Calculated properties

Q: What does optB88-vdW on rev-vdW-DF2 geometries give for an ordered monolayer of the thiol C11H25NS (R-SH → RS* + H*, R = 11-aminoundecyl, H* on a surface anion) on uncoated rutile-phase SnO2(110) (grafting density 4.66 molecules/nm², 2 per simulation cell) (remark: this kind of calculation missed its lab check; sensitive to the slab's thickness; such changes were mostly too negative; may be far off, as the layer closes the slab's gap)?
A: The Φ_coated − Φ_uncoated (step in E_vac at zero band bending) is -2.78 eV.